First-principles data

* In-Ga-Zn oxide (amorphous, 4:1:1 metal atomic ratio), In atom (bonded to 5 O at 2.04 to 2.33 Å), quenched sample no. 2, free of defects: r²SCAN with semicore states (remark: such values missed their lab check, which had only other elements; a learned potential made the glass) ¹¹⁵In nuclear quadrupole coupling constant (C_Q) 110 MHz
* low-density a-InGaZnO4 model with ρ = 5.24 g·cm⁻³, Ga atom (neighbours O at 1.81, 1.81 and 1.88 Å; nearest metal Zn at 2.54 Å; 3.49 Å from the defect) at an O vacancy holding one H (charge 0; as H on metal; the missing O was bonded to 1 In and 2 Zn; nearest metals Zn at 1.9 Å, In at 2.4 Å, Zn at 2.9 Å, Ga at 3.1 Å and Ga at 3.4 Å): LAK on r²SCAN geometries (remark: not checked against measurements; a learned potential made the glass; the structure isn't a minimum in HSE06; the isotropic part lacks core polarization; this form is never the stable one in HSE06) A_iso(⁶⁹Ga) 851 MHz, ⁶⁹Ga principal hyperfine coupling (smallest in magnitude) 776 MHz, principal value of A(⁶⁹Ga) with the second-largest magnitude 778 MHz, ⁶⁹Ga hyperfine principal value (largest in magnitude) 998 MHz
* elementary step CH3C(CH3)OH* + * → CH3C(CH3)O* + H* on Mo(110): optB88-vdW//rev-vdW-DF2 (remark: the same calculation in rev-vdW-DF2 missed its lab check) transition-state energy relative to the adsorbed reactant 0.69 eV
* m-ZrO2, As on the O site (As_O), 4e Wyckoff site with mixed coordination by zirconium (3) and oxygen (1), ⟨d⟩ = 2.21 Å over all neighbours: G0W0@r²SCAN + r²SCAN relaxation energies (remark: an unsure finite-size correction; the host's gap may be too narrow; not converged with the cell's size; not checked against measurements) E(5+/3+) - E_VBM 2.12 eV
* reaction Rh(acac)(CO)2* → Rh(acac)(CO)* + CO* on Rh(111) precovered with 6.4 CH3 per nm², 1.57 nm² cell, acac: acetylacetonate: rev-vdW-DF2 d(Rh–C) at the transition state for the bond being cleaved 2.21 Å, magnitude of the TS imaginary frequency with the slab atoms held fixed 30 cm^-1, net atomic Bader charges summed over the adsorbate in the transition state -0.54 e, ZPVE correction to the forward barrier height -0.03 eV
* polar o-phase HfO2 with Si on 6.25% of cation sites, the dopants occupying neighbouring cation planes one after another, perpendicular to the Pca2_1 c axis, stress-free Hf30Si2O64 supercell, uniform polarization switching with interchange of the polar and nonpolar layers: r²SCAN+rVV10 (remark: this method missed its lab check; another path to the same state is lower; real films switch at far lower fields) homogeneous-switching coercive field from the path's steepest slope, forward 13.6 MV/cm, theoretical intrinsic coercivity from the steepest slope of the polarization-reversal path, backward 13.9 MV/cm
* Ru(EtCp)2 adsorbed on hydroxylated monoclinic HfO2(-111), with 2.3 terminal OH and 2.3 bridging OH per nm², molecular adsorption, coverage 0.76 nm⁻²: RPBE-D3//r²SCAN+rVV10 (remark: not checked against measurements) adsorption energy (negative if bound) -0.96 eV
* La-doped anatase TiO2 with 2 La substituting for Ti and 1 oxygen vacancy per 24 formula units, lowest arrangement found, stress-free, space group Pmm2, the ideal anatase cell's axes a ≤ b, single domain at 0 K and fixed strain: PBEsol (remark: the same calculation in r2SCAN+rVV10 missed its lab check; the anatase cell is partly reconstructed; the cell is polar, so this may be a frozen ferroelectric's response) orientationally averaged static dielectric constant 52.8, a-axis static dielectric constant 67.7, static dielectric constant along b 62.7, static dielectric constant along c 27.9